Simulation summary

Calculations on the recoil ejection of Si from the surface of Si(111), with one H on each top Si atom, then modified (added HCl: 2.6 per nm²) (kick along the outward normal to the Si atom and not to its ligands, which has 1 Si-Si and 3 Si-Cl bonds to the surface or its ligands and lies 0.82 Å below the highest atom, 1.15 nm² cell at 0 K) with r2SCAN molecular dynamics (remark: not checked against measurements) yield an estimated asymptotic outward kinetic energy of SiCl$_3$ for an initial recoil energy of 4.707 eV of 0.56 eV, an estimated asymptotic outward kinetic energy of SiCl$_3$ for an initial recoil energy of 4.9 eV of 0.65 eV, an estimated asymptotic outward kinetic energy of SiCl$_3$ for an initial recoil energy of 6.756 eV of 0.22 eV, an estimated asymptotic outward kinetic energy of SiCl$_3$ for an initial recoil energy of 9.315 eV of 1.61 eV, an estimated asymptotic outward kinetic energy of SiCl$_3$ for an initial recoil energy of 11.54 eV of 1.71 eV and an estimated asymptotic outward kinetic energy of SiCl$_3$ for an initial recoil energy of 12.84 eV of 1.01 eV.